Calculated properties

transition-state theory on optB88-vdW//r²SCAN+rVV10 (no better than guessing on published processes) gives the initial uptake of pentakis(dimethylamido)tantalum after the inhibitor acetic acid (100 Pa; a full layer wherever it stays) on bare W(110) versus methylated amorphous SiO2 (a model of SiOCH), with 2.8 Si-CH3 and 1.4 OH per nm² (p_precursor = 10 Pa) (remark: r2SCAN+rVV10 missed its lab check on sticking probabilities; first steps on ideal surfaces, not a film's selectivity; one patch of a glass that a learned potential made; the slab may have a lower form; this approach missed its lab check on selectivity; uptake on W(110) is rough) a log10 of the uptake selectivity for W(110) over SiOCH (ratio of rates) at 150 °C of -83.4, a log10 of the uptake selectivity for W(110) over SiOCH (ratio of rates) at 250 °C of -68.3 and a log10 of the uptake selectivity for W(110) over SiOCH (ratio of rates) at 350 °C of -58.0.